At the MACE-MPA-0 (machine-learned potential) level, orthorhombic AgCNS (space group Pnnm) (+1.5% biaxial strain in the (001) plane) shows a strain energy Es of 0.881 meV atom⁻¹ and an average in-plane stress (tensile positive) of 0.413 GPa.
According to GGA-PBEsol, Mg2Cd3S5 (space group R3m) (+0.75% biaxial strain in the (0001) plane) has a strain energy Es of 0.838 meV atom⁻¹ and an average in-plane stress (tensile positive) of 0.749 GPa.
At the MS1 level, orthorhombic Zn2SrO3 (space group Immm) (-4.5% biaxial strain in the (001) plane, other dimensions held) shows a strain energy Es of 45.74 meV atom⁻¹ and an average in-plane stress (tensile positive) of -14.47 GPa.
According to MEAM (force field), L10 PtV (-1% biaxial strain in the (001) plane) has a strain energy Es of 5.907 meV atom⁻¹ and an average in-plane stress (tensile positive) of -6.249 GPa.
At the AM05 level, orthorhombic Al4InSbAs4 (space group Imm2) (+0.5% biaxial strain in the (001) plane) shows a strain energy Es of 0.359 meV atom⁻¹ and an average in-plane stress (tensile positive) of 0.464 GPa.
According to r²SCAN, tetragonal AlInMgTe4 (space group I-4) (+1% uniaxial strain along [100]) has a strain energy Es of 0.269 meV atom⁻¹ and an applied uniaxial stress (σ > 0 for tension) of 0.256 GPa.
According to r²SCAN, trigonal Ba3P2O2Se6 (space group P-3m1) (+1.5% biaxial strain in the (0001) plane, other dimensions held) has a strain energy Es of 2.195 meV atom⁻¹ and an average in-plane stress (tensile positive) of 0.802 GPa.
At the MS0 level, trigonal Rb2CsAt3 (space group P-3m1) (+1% biaxial strain in the (0001) plane, other dimensions held) shows a strain energy Es of 0.653 meV atom⁻¹ and an average in-plane stress (tensile positive) of 0.192 GPa.